Calculated properties

| compound | symmetry | case | theory | result |
|---|---|---|---|---|
| CuAgPt2 | P4mm | - | r²SCAN | formation energy from the elements 0.0 eV atom⁻¹ |
| Cu2In | Cmcm | at 8 GPa | HSE | near-Fermi-level density of states (DOS, window half-width ≈ 0.2 eV) 0.180 states/eV per atom |
| FeSi-type RuSi | P213 | +3% uniaxial strain along [001] | rVV10 | lowest zone-centre optic mode frequency (negative when imaginary) 152.8 cm^-1 |
| Ag2BC2 | I4/mmm | with the lattice vectors of Mg2BC2 | HSE | near-Fermi-level density of states (DOS, window half-width ≈ 0.2 eV) 0.349 states/eV per atom |
| SnGeC | P3m1 | - | PET-OMat-S (machine-learned potential) | formation energy from the elements 1.0 eV atom⁻¹ |
| MoZn3O6 | R3 | (0001) in-plane biaxial strain of +2% | AM05 | calculated direct gap Eg,dir 1.911 eV |
| TiHf2SeS5 | P1 | - | r²SCAN+D3(BJ) | mass density 5.453 g/cc; mean nearest-neighbor separation 2.477 Å; cell parameter a 6.198 Å; cell length b 6.199 Å; lattice parameter c 6.884 Å; average distance from Se to its 3 nearest neighbors 2.629 Å |
| AuScGe | P6_3mc | -1% [11-20] uniaxial strain | GGA-PBEsol | mean transverse strain ε_trans 0.371 % |